DFT results

crystal, symmetry, functional, result
Ca3Ga4Zn2, "C2/m, no. 12", r²SCAN, mean Bader charge (Ca) 1.37 e; mean Bader charge (Zn) -0.46 e; mean Bader charge (Ga) -0.80 e
C14H10BrMnN2O3S, "P-1, no. 2", r2SCAN+rVV10, mean Bader charge (Br) -0.60 e
K3Ac2BiSe6, C2/m, r2SCAN+rVV10, mean Bader charge (K) 0.80 e; mean Bader charge (Bi) 1.20 e; mean Bader charge (Ac) 2.00 e; mean Bader charge (Se) -1.27 e
Cs6Te4Tl, "P63mc, no. 186", r2SCAN+rVV10, mean Bader charge (Cs) 0.74 e; mean Bader charge (Tl) 0.32 e; mean Bader charge (Te) -1.19 e
CuMg2WO6, P1, r2SCAN+U, mean Bader charge (Cu) 1.20 e; mean Bader charge (Mg) 1.77 e; mean Bader charge (W) 3.16 e; mean Bader charge (O) -1.32 e
MoNb2Ta, "I4/mmm, no. 139", r²SCAN, mean Bader charge (Ta) 0.16 e; mean Bader charge (Nb) 0.22 e; mean Bader charge (Mo) -0.59 e
Al9BaNi2, "P6/mmm, no. 191", r²SCAN, mean Bader charge (Ba) 1.12 e; mean Bader charge (Ni) -4.61 e; mean Bader charge (Al) 0.90 e
Sc2Mg3Co2, Cmmm, r²SCAN, mean Bader charge (Sc) 1.41 e; mean Bader charge (Mg) 0.21 e; mean Bader charge (Co) -1.73 e
MnSe4SrY, "P21/m, no. 11", r2SCAN+rVV10, mean Bader charge (Sr) 1.53 e; mean Bader charge (Y) 1.96 e; mean Bader charge (Mn) 1.01 e; mean Bader charge (Se) -1.12 e
Cl8CsH2V, "C2/m, no. 12", r2SCAN+rVV10, mean Bader charge (Cs) 0.89 e; mean Bader charge (V) 2.01 e; mean Bader charge (H) 0.38 e; mean Bader charge (Cl) -0.46 e
C10H9BrClNO2, "P21, no. 4", r2SCAN+rVV10, mean Bader charge (C) 0.29 e; mean Bader charge (H) 0.13 e; mean Bader charge (O) -1.20 e; mean Bader charge (N) -1.31 e; mean Bader charge (Br) -0.08 e; mean Bader charge (Cl) -0.30 e
Mn2PtRh, "I4/mmm, no. 139", r²SCAN, mean Bader charge (Mn) 0.86 e; mean Bader charge (Rh) -0.60 e; mean Bader charge (Pt) -1.12 e
C20H20N2O6, "P-1, no. 2", r2SCAN+rVV10, mean Bader charge (C) 0.37 e; mean Bader charge (H) 0.13 e; mean Bader charge (O) -1.22 e; mean Bader charge (N) -1.34 e
beta-NbPt3, -, r²SCAN, mean Bader charge (Nb) 1.71 e; mean Bader charge (Pt) -0.57 e
La2CuFeO6, R-3, r2SCAN+U, mean Bader charge (La) 2.16 e; mean Bader charge (Cu) 1.36 e; mean Bader charge (Fe) 1.90 e; mean Bader charge (O) -1.26 e
ScSn2YZn2, "P63/mmc, no. 194", r²SCAN, mean Bader charge (Y) 1.63 e; mean Bader charge (Sc) 1.49 e; mean Bader charge (Zn) -0.44 e; mean Bader charge (Sn) -1.12 e
GaLiRb2Sb2, "Ibam, no. 72", r2SCAN+rVV10, mean Bader charge (Rb) 0.72 e; mean Bader charge (Li) 0.87 e; mean Bader charge (Ga) 0.31 e; mean Bader charge (Sb) -1.31 e
CaPd2Au5, Pbam, r²SCAN, mean Bader charge (Ca) 1.39 e; mean Bader charge (Pd) -0.09 e; mean Bader charge (Au) -0.24 e
C24H22CuN4O10S2, P-1, r2SCAN+rVV10, mean Bader charge (N) -1.34 e; mean Bader charge (H) 0.23 e; mean Bader charge (Cu) 1.24 e; mean Bader charge (C) 0.23 e; mean Bader charge (O) -1.33 e; mean Bader charge (S) 3.40 e
In4La5Mg4, "I4/m, no. 87", r²SCAN, mean Bader charge (La) 1.08 e; mean Bader charge (Mg) 1.11 e; mean Bader charge (In) -2.47 e
CdSe2Zn, "P-4m2, no. 115", r2SCAN+rVV10, mean Bader charge (Cd) 0.80 e; mean Bader charge (Zn) 0.84 e; mean Bader charge (Se) -0.82 e
Cu4Al, P213, r²SCAN, mean Bader charge (Cu) -0.43 e; mean Bader charge (Al) 1.72 e
AcNiPuS4, "P-1, no. 2", r²SCAN, mean Bader charge (Ni) 0.58 e; mean Bader charge (Ac) 2.08 e; mean Bader charge (Pu) 1.87 e; mean Bader charge (S) -1.13 e
FeInSe3Zr, "Cmcm, no. 63", r²SCAN, mean Bader charge (Fe) 0.67 e; mean Bader charge (In) 0.71 e; mean Bader charge (Zr) 1.85 e; mean Bader charge (Se) -1.08 e
Fe4Pd3Rh2, "P-3m1, no. 164", r²SCAN, mean Bader charge (Fe) 0.69 e; mean Bader charge (Rh) -0.57 e; mean Bader charge (Pd) -0.53 e
Al3RuSc2, "P63/mmc, no. 194", r²SCAN, mean Bader charge (Sc) 1.48 e; mean Bader charge (Ru) -3.97 e; mean Bader charge (Al) 0.34 e
AcCoH6, R-3m, r²SCAN, mean Bader charge (Ac) 2.15 e; mean Bader charge (Co) 0.37 e; mean Bader charge (H) -0.42 e
Cu4S9Tl2Y4, "C2/m, no. 12", r²SCAN, mean Bader charge (Tl) 0.66 e; mean Bader charge (Y) 2.00 e; mean Bader charge (Cu) 0.46 e; mean Bader charge (S) -1.24 e
Co9EuSi2, "I41/amd, no. 141", r²SCAN, mean Bader charge (Eu) 1.36 e; mean Bader charge (Co) -0.19 e; mean Bader charge (Si) 0.16 e
CeLaRu2Sn2, "Cm, no. 8", r²SCAN, mean Bader charge (La) 1.31 e; mean Bader charge (Ce) 1.20 e; mean Bader charge (Ru) -0.95 e; mean Bader charge (Sn) -0.30 e
BNiTa, "Cmcm, no. 63", r²SCAN, mean Bader charge (Ta) 1.47 e; mean Bader charge (Ni) -0.46 e; mean Bader charge (B) -1.01 e
Bi4Ca3Sn, "Pmn21, no. 31", r2SCAN+rVV10, mean Bader charge (Ca) 1.36 e; mean Bader charge (Sn) -0.29 e; mean Bader charge (Bi) -0.95 e